Simulation summary

compound & symmetry & functional & remark & formation energy [eV/atom] \\
\hline
Na2Zn2CTe & Pmm2 & DFT-PBEsol & - & 0.09 \\
intermetallic LiCaPb & P-6m2 & DFT-PBEsol & - & -0.51 \\
SnGeSi2O8 & Imm2 & DFT-PBEsol & - & -2.15 \\
Ta2VN3 & P-6 & DFT-PBEsol & - & -1.47 \\
Ba3In2O5F2 & I4/mmm & DFT-PBEsol & - & -2.57 \\
intermetallic NbAl & Cmmm & PET-OMAD-S (machine-learned potential) & - & -0.27 \\
Cd2STe & P3m1 & SCAN & - & -0.58 \\
RuIr4Co3 & P2 & DFT-PBE & doubtful & 0.06 \\
cesium hexafluorostannate & P-3m1 & SevenNet-0 (machine-learned potential) & - & -2.75 \\
MgNi2O4 & Fd-3m & DFT (LDA) & doubtful: it includes the strain energy of another functional's geometry & -1.57 \\
gallium niobium sulfide (GaNbS4) & P2/m & MACE-MPA-0 (machine-learned potential) & doubtful: it includes the strain energy of another functional's geometry & -0.63 \\
TiAl3N4 & P-43m & DFT-PBE & - & -1.22 \\